Calculated properties

1. bixbyite In2O3, Se_O, net spin moment: 1 μB for charge +3, 0 μB for charge +2, metastable defect configuration for charge +3: DD-r2SCAN (remark: it has rearranged away from the named sites; one charge is never the lowest (negative U); such barriers missed their lab check, and real ones can be far lower) non-radiative electron-capture barrier by Marcus theory, starting from charge state +3 1.52 eV
2. AlN, Al_N, N↑ − N↓ equivalent to 0 μB at q = +4 and 1 μB at q = +3: r2SCAN (remark: the same atoms are lower as another defect; one charge is never the lowest (negative U); an unsure charge correction; one vibration describes it poorly; such barriers missed their lab check, and real ones can be far lower) non-radiative electron-capture barrier by Marcus theory, starting from charge state +4 0.60 eV, classical barrier for hole capture at charge state +3 (configuration-coordinate diagram) 0.11 eV, Marcus barrier for valence-band hole capture by the +3 charge state 0.08 eV